PBEsol predicts that CoNi3Cu2Sn2 intermetallic [Pm, no. 6] has a net spin moment of 0.05 μB per atom.

PBE gives PtNi5 intermetallic [C2/m, no. 12] a net spin moment of 0.61 μB per atom.

PBEsol predicts that CeLaZn4 intermetallic [Imm2, no. 44] ((001) plane strained biaxially by -0.75%) has a net spin moment of 0.06 μB per atom.

r²SCAN predicts that V2GeO4F2 [Pnma] (+2% biaxial strain in the (100) plane, other dimensions held) has a net spin moment of 0.44 μB per atom.

PBEsol predicts that V2O2Se [I4_1md, no. 109] (constrained to the V2O2Te lattice) has a net spin moment of 0.44 μB per atom.

PW91 predicts that the manganese zinc sulfide MnZnS2 [Cm, no. 8] ((010) plane strained biaxially by -0.75%) has a net spin moment of 0.00 μB per atom.

optB86b-vdW predicts that FeSi [P213] (on the lattice of RuSi) has a net spin moment of 0.51 μB per atom. Measurements on unstrained FeSi (phase not stated) find a saturation moment per atom of 0.1 μB (5 K, disordered alloy, per Fe atom, magnetisation measurements).

LDA predicts that VFe2Co intermetallic [P4/mmm, no. 123] (remark: doubtful) has a net spin moment of 1.07 μB per atom.

PBEsol gives the indium manganese iron oxide In2MnFeO6 [P-6m2, no. 187] (+3% (0001) biaxial strain, out-of-plane dimension fixed) a net spin moment of 0.86 μB per atom.

r2SCAN+rVV10 gives RuFe2Pd [P4/mmm] (-2.4% biaxial strain in the (001) plane) (remark: doubtful) a net spin moment of 0.00 μB per atom.

BLYP gives the titanium chromium germanide TiCr2Ge6 [C222, no. 21] ((001) plane strained biaxially by -1.5%) a net spin moment of 0.25 μB per atom.

revPBE predicts that layered LiNiO2 [R-3m] has a net spin moment of 0.25 μB per atom.

rSCAN predicts that the hafnium ruthenium nitride HfRuN2 [P4/mmm, no. 123] has a net spin moment of 0.11 μB per atom.

PBE gives Co2Ni2Cu intermetallic [R3m, no. 160] ((0001) plane strained biaxially by +1.5%) a net spin moment of 0.87 μB per atom.

r²SCAN gives CeB6 (cerium hexaboride) [Pm-3m, no. 221] a net spin moment of 0.14 μB per atom.

HSE06 predicts that a sheet of SnTaVS6 has a net spin moment of 0.22 μB per atom.

PBEsol predicts that Th2Zn17-type Th2Co17 has a net spin moment of 1.21 μB per atom. Measurements on Th2Co17 (R-3m) find a saturation moment per atom of 1.27 μB (Th2Zn17 type, 0 K).

optB86b-vdW gives the rhenium gold chloride ReAu2Cl6 [R-3, no. 148] (remark: not the ground state) a net spin moment of 0.33 μB per atom.

r²SCAN predicts that MnCoPdNi [Pmmm] has a net spin moment of 1.68 μB per atom.

PBE+U predicts that the strontium gadolinium tantalum oxide SrGd2Ta2O9 [Cmc2_1, no. 36] has a net spin moment of 0.00 μB per atom.

PBE+U gives LiVSi2O6 [C2/c] a net spin moment of 0.00 μB per atom.

LDA+U predicts that the magnesium manganese telluride MgMnTe2 [P3m1, no. 156] (constrained to the MgZnTe2 lattice) has a net spin moment of 1.25 μB per atom.

r²SCAN gives TaV2MoO6 [R3] (remark: doubtful) a net spin moment of 0.30 μB per atom.

PBEsol predicts that Mn2PBr [R-3m] has a net spin moment of 0.00 μB per atom.